DFT results

Q: What does HSE06 give for interstitial Au in monoclinic HfO2 (space group P21/c) (in its lowest form at each charge) (remark: not checked against measurements)?
A: The thermodynamic transition level ε(+3/+1) relative to the valence band maximum at a hydrostatic volumetric strain of -1.5% is 2.113 eV, the thermodynamic transition level ε(+3/+1) relative to the valence band maximum at a hydrostatic volumetric strain of +1.5% is 2.167 eV, the (+3/+1) charge transition level above the VBM at -2% biaxial strain in the (001) plane is 2.122 eV, the (+3/+1) charge transition level above the VBM at +2% biaxial strain in the (001) plane is 2.182 eV, the (+3/+1) charge transition level above the VBM at -1% strain under uniaxial stress along [100] is 2.119 eV and the (+3/+1) charge transition level above the VBM at +1% strain under uniaxial stress along [100] is 2.148 eV.

Q: What does LC-ωPBE-D3(BJ)/SMD//B3LYP-D4 with no outer waters give for the aqueous conversion of [Cu(C2H3N)(H2O)5]²⁺ (octahedral, doublet, ligand bound by 1 N) to [Cu(C2H3N)(H2O)4]²⁺ (square pyramidal, doublet, ligand bound by 1 N) (balanced by liquid water; ligand, in any protonation state: acetonitrile) (remark: not checked against measurements)?
A: The ΔG°(25 °C) is 0.1 kJ/mol.